Calculated properties

Compound  Space group  Method  Calculated bandgap [eV]
rhombohedral Hg2PI  R3m  DFT-PBEsol  0.00